bare W(110) versus amorphous SiO2 with 4.1 OH per nm², initial uptake of Hf(NO3)4 after the inhibitor acetic acid (100 Pa; a layer with a one-molecule gap in each cell wherever it stays), precursor at 10 Pa by transition-state theory on rev-vdW-DF2//r²SCAN+rVV10 (no better than guessing on published processes) (remark: this method missed its lab check on sticking probabilities; first steps on ideal surfaces, not a film's selectivity; one patch of a glass that a learned potential made; the slab has a lower form; this approach missed its lab check on selectivity; uptake on W(110) is rough) -> orders of magnitude by which uptake on W(110) is faster than on SiO2 at 150 °C 2.2